{"formula": "orthorhombic Ir-Cu-In compound IrCuIn2", "sg": "Pmmm", "xc": "HSE06", "remark": "doubtful: it includes the strain energy of another functional's geometry", "formation energy [eV/atom]": -0.10}